First-principles data

amorphous HfO2 with 6.7×10¹⁴ OH/cm², H2O adsorbed on a full inhibitor layer of benzotriazole (bound by benzotriazole + OH* → C6H4N3* + H2O; 4.2 per nm²), supercell area of 1.19 nm² by transition-state theory on r2SCAN+rVV10 (remark: this method missed its lab check on layers' densities and losses; one patch of a glass that a learned potential made) => activation energy for molecular desorption from the Arrhenius equation at 250 °C 0.99 eV, log10 of the pre-exponential for desorption of the adsorbed molecule without reaction, in s⁻¹, at 250 °C 16.6, common logarithm of k_des in s⁻¹ for the molecularly adsorbed species leaving intact at 150 °C 4.8, common logarithm of k_des in s⁻¹ for the molecularly adsorbed species leaving intact at 250 °C 7.0, common logarithm of k_des in s⁻¹ for the molecularly adsorbed species leaving intact at 350 °C 8.6, common logarithm of k_des in s⁻¹ for the molecularly adsorbed species leaving intact at 450 °C 9.6
amorphous SiO2 with 4.1×10¹⁴ OH/cm², reaction [C8H17O3P]H* + HfCl4 → [C8H17O3P]HfCl3* + HCl at a full inhibitor layer of octylphosphonic acid (bound by OctPO3H2 + OH* → PC8H18O3* + H2O; 4.1 per nm²), less one molecule per cell,, supercell area of 1.45 nm² by optB88-vdW//r2SCAN+rVV10 (remark: not checked against measurements; a higher saddle may lie on the way; from a constrained structure, not a true saddle; one patch of a glass that a learned potential made; the products lie above the transition state; the reference layer relaxed to a lower form; the slab has a lower form) => transition-state energy relative to the separated reactants -0.36 eV
clean TiN(100), H2 adsorbed on a full inhibitor layer of pivalic acid (bound by tBuCOOH → C5H9O2* + ½ H2; 3.9 per nm²), supercell area of 1.78 nm² by rev-vdW-DF2//r2SCAN+rVV10 (remark: r2SCAN+rVV10 missed its lab check on layers' densities and losses; the reference surface relaxed to a lower form) => molecular ΔE_ads (negative for binding) -0.17 eV
bare W(110), H2 adsorbed on a full inhibitor layer of methanethiol (bound by MeSH → CH3S* + ½ H2; 8.1 per nm²), 1.48 nm² cell by r2SCAN+rVV10 => minimum distance between hydrogen atoms of the molecule and surface hydrogen atoms 2.38 Å, net Bader charge of the adsorbed molecule 0.00 e